Calculations on ZrO2 in P42/nmc (tetragonal structure, in shear on (010) along [001], other stresses relaxed) with DFT (r2SCAN) yield a distance between the Zr-O neighbours that the load stretches most (at 0% shear strain) of 2.399 Å, a distance between the Zr-O neighbours that the load stretches most (at 1.4% shear strain) of 2.430 Å, a distance between the Zr-O neighbours that the load stretches most (at 2.4% shear strain) of 2.460 Å, a distance between the Zr-O neighbours that the load stretches most (at 3% shear strain) of 2.477 Å, a distance between the Zr-O neighbours that the load stretches most (at 3.5% shear strain) of 2.494 Å and a distance between the Zr-O neighbours that the load stretches most (at 4.4% shear strain) of 2.523 Å.